Simulation summary

Task: estimate the r²SCAN with HSE06 band edges result for In on AlSb(110) (remark: this method failed a lab check: a barrier's change between two contacts on one III–V crystal; this method failed a lab check: a barrier's change between two nitrides or other such compounds on Si or Ge).
Answer: n-type Schottky barrier 1.16 eV and p-type Schottky barrier 0.41 eV

Q: What does r²SCAN with HSE06 band edges give for the interface between NbSn2 and AlN (0001) (remark: this method failed its lab check)?
A: The n-type Schottky barrier is 2.05 eV and the p-type Schottky barrier is 3.56 eV.

Task: estimate the r²SCAN+rVV10 with HSE06 band edges result for YAg (110) [Pm-3m] on MgSb2O6 (001) [P4_2/mnm] (remark: this method failed a lab check: a barrier's change between two metals on one substrate).
Answer: n-type Schottky barrier 0.18 eV and p-type Schottky barrier 3.09 eV

Task: estimate the r²SCAN with HSE06 band edges result for the interface between Sc3FeC4 and 4H-SiC (0001) (remark: this method failed its lab check).
Answer: n-type Schottky barrier 1.44 eV and p-type Schottky barrier 1.70 eV

Task: estimate the r²SCAN with hybrid band edges result for amorphous Ti0.7Sr0.3O1.24N0.31 on 4H-SiC (remark: a learned potential made the glass; this method failed a lab check: barrier for electrons).
Answer: conduction band lineup (Ti0.7Sr0.3O1.24N0.31 measured from 4H-SiC) -0.228 eV

Q: What does r²SCAN+rVV10 with HSE06 band edges give for Au (001)/MgO (110)?
A: The n-type Schottky barrier is 3.83 eV.

Q: What does r²SCAN with HSE06 band edges give for the interface between LaRu2 and ZnO (10-10) (remark: this method failed its lab check)?
A: The n-type Schottky barrier is -0.47 eV and the p-type Schottky barrier is 2.97 eV.

Q: What does r²SCAN+rVV10 with HSE06 band edges give for monolayer WS2 on Cr(110) (remark: this method failed a lab check: a barrier's change between two contacts, against spectra)?
A: The n-type Schottky barrier is 0.838 eV and the p-type Schottky barrier is 1.228 eV.

Q: What does r²SCAN with HSE06 band edges give for the interface between CoSi and Si (110), with Zr segregation (remark: this method failed its lab check)?
A: The n-type Schottky barrier is 0.41 eV and the p-type Schottky barrier is 0.71 eV.

Q: What does r²SCAN with HSE06 band edges give for the interface between Ti3Ir and InAlAs2 (110) (remark: this method failed its lab check)?
A: The n-type Schottky barrier is 0.35 eV and the p-type Schottky barrier is 1.01 eV.

Q: What does r²SCAN with HSE06 band edges give for the interface between Mo2B and O-terminated diamond (110) (remark: this method failed its lab check)?
A: The n-type Schottky barrier is 2.87 eV and the p-type Schottky barrier is 2.43 eV.

Task: estimate the r²SCAN+rVV10 with HSE06 band edges result for Fd-3m ZrW2(100) on Fm-3m MnSe(100) (remark: this method failed a lab check: a barrier's change between two metals on one substrate).
Answer: n-type Schottky barrier 1.13 eV and p-type Schottky barrier 1.06 eV

Q: What does r²SCAN with HSE06 band edges give for the interface between VRh3 and diamond (110) (remark: this method failed its lab check)?
A: The n-type Schottky barrier is 4.37 eV and the p-type Schottky barrier is 0.92 eV.

Q: What does r²SCAN with HSE06 band edges give for the interface between VPd3 and β-Ga2O3 (010) (remark: this method failed its lab check)?
A: The n-type Schottky barrier is 0.64 eV and the p-type Schottky barrier is 3.55 eV.

Q: What does r²SCAN with HSE06 band edges give for the interface between HfOs and AlP (001) (remark: this method failed its lab check)?
A: The n-type Schottky barrier is 0.58 eV and the p-type Schottky barrier is 1.68 eV.

Task: estimate the r²SCAN+rVV10 with HSE06 band edges result for Ni (001)/MgGa2O4 (001).
Answer: n-type Schottky barrier 1.55 eV

Q: What does r²SCAN with HSE06 band edges give for the interface between ScNi and Si (100) (remark: this method failed its lab check)?
A: The n-type Schottky barrier is 0.29 eV and the p-type Schottky barrier is 0.83 eV.

Q: What does r²SCAN with HSE06 band edges give for the interface between Sc3CoC4 and GaN (0001) (remark: this method failed its lab check)?
A: The n-type Schottky barrier is 1.50 eV and the p-type Schottky barrier is 1.65 eV.

Q: What does r²SCAN+rVV10 with HSE06 band edges give for IrO2 (100) [P4_2/mnm] on MoO3 (100) [Pnma] (remark: this method failed a lab check: a barrier's change between two metals on one substrate)?
A: The n-type Schottky barrier is 0.76 eV and the p-type Schottky barrier is 2.44 eV.

Q: What does r²SCAN with HSE06 band edges give for V3Pd on ZnO(10-10) (remark: this method failed its lab check)?
A: The n-type Schottky barrier is -0.04 eV and the p-type Schottky barrier is 2.54 eV.

Task: estimate the r²SCAN with hybrid band edges result for the interface between a-Nb0.9Sc0.1O2.4 and 4H-SiC (remark: a learned potential made the glass; this method failed a lab check: barrier for electrons).
Answer: conduction band lineup (Nb0.9Sc0.1O2.4 measured from 4H-SiC) -0.114 eV

Q: What does r²SCAN with HSE06 band edges give for the interface between PtBi and AlN (0001) (remark: this method failed its lab check)?
A: The n-type Schottky barrier is 2.85 eV and the p-type Schottky barrier is 2.76 eV.

Task: estimate the r²SCAN+rVV10 with HSE06 band edges result for ThP (100) [Fm-3m] on InF3 (11-20) [R-3c] (remark: this method failed a lab check: a barrier's change between two metals on one substrate).
Answer: n-type Schottky barrier 0.22 eV and p-type Schottky barrier 6.22 eV

Task: estimate the r²SCAN with HSE06 band edges result for Sc3RuC4 on Si(110) (remark: this method failed its lab check).
Answer: n-type Schottky barrier 0.54 eV and p-type Schottky barrier 0.58 eV

Q: What does r²SCAN with HSE06 band edges give for the interface between Y5Ge3 and c-BN (110) (remark: this method failed its lab check)?
A: The n-type Schottky barrier is 2.52 eV and the p-type Schottky barrier is 3.26 eV.

Q: What does HSE06 give for interfacial B on Ge lattice sites at the Al(001)/Ge(001) contact (2D concentration of 1.55×10¹⁴ atoms per cm²) (remark: an idealized interface; the same calculation in r2SCAN failed its lab check)?
A: The barrier height for electrons (ΦB,n) is 0.66 eV and the p-type SBH is 0.09 eV.

Task: estimate the r²SCAN+rVV10 with HSE06 band edges result for Zn (0001)/YAlO3 (100).
Answer: n-type Schottky barrier 3.11 eV

Task: estimate the r²SCAN+rVV10 with HSE06 band edges result for PrHg (110) [Pm-3m] on GaAs (110) [F-43m] (remark: this method failed a lab check: a barrier's change between two metals on one substrate; 4f levels left out).
Answer: n-type Schottky barrier 0.63 eV and p-type Schottky barrier 0.68 eV

Q: What does r²SCAN+rVV10 with HSE06 band edges give for the NbS2/monolayer GaSe contact (remark: this method failed a lab check: a barrier's change between two contacts, against spectra)?
A: The n-type Schottky barrier is 2.432 eV and the p-type Schottky barrier is 0.556 eV.

Q: What does r²SCAN+rVV10 with HSE06 band edges give for monolayer GaS on TaN(110) (remark: the sheet didn't stay whole; this method failed a lab check: a barrier's change between two contacts, against spectra)?
A: The n-type Schottky barrier is 1.071 eV and the p-type Schottky barrier is 2.203 eV.

Q: What does r²SCAN with HSE06 band edges give for the interface between TiIr and InGaP2 (001) (remark: this method failed its lab check)?
A: The n-type Schottky barrier is 0.70 eV and the p-type Schottky barrier is 1.03 eV.

Q: What does r²SCAN with HSE06 band edges give for NbS on α-Ga2O3(0001) (remark: this method failed its lab check)?
A: The n-type Schottky barrier is 1.20 eV and the p-type Schottky barrier is 3.42 eV.